First-principles data

When a surface Hf atom (bonded to 3 O and 4 F, and to I of the adsorbate; 1.9 Å below the adsorbate-free surface's top heavy atom) beside reacted HfI4 (split into HfI3 (on F) and I (on Hf)) on fluorinated monoclinic HfO$_2$(-111) surface (18.3 F/nm²) (at a coverage of 0.76/nm²) is calculated with r2SCAN on r2SCAN+rVV10 geometries (remark: the surface is metastable, as it has a lower form; other products may be lower; less sure, as electrons probably drifted into a level that the hole pulls down), the Bader charge of Hf with the core hole (hole charge included) is 2.56 e.